formula  system  theory  remark  result
a free-standing (011) film of 8 cation layers cut from monoclinic (P21/c) HfO2  1×2 cell, bare  r2SCAN+rVV10  not checked against measurements; the k-mesh can miss a band edge  electron affinity (from the bulk band edge, mean of both faces) 1.81 eV
a free-standing (001) film of 6 cation layers cut from tetragonal (P42/nmc) ZrO2  indexed on a 3.6 × 3.6 × 5.2 Å cell, at -1.5% biaxial strain, bare  one-shot HSE06 on r2SCAN+rVV10 orbitals and geometries  not checked against measurements; the k-mesh can miss a band edge  electron affinity (from the bulk band edge, mean of both faces) 2.94 eV
free-standing Hf$_{0.5}$Zr$_{0.5}$O$_{2}$ slab (parent phase: polar orthorhombic Pca21, orientation: (010), cation layers: 3)  c-axis polarization, alternating hafnium and zirconium planes, uncovered surfaces  one-shot HSE06 on r2SCAN+rVV10 orbitals and geometries  not checked against measurements; it may have no barrier to the lower form; only metastable; the k-mesh can miss a band edge  electron affinity (from the bulk band edge, face with the higher vacuum level) 2.86 eV; electron affinity (from the bulk band edge, face with the lower vacuum level) 2.71 eV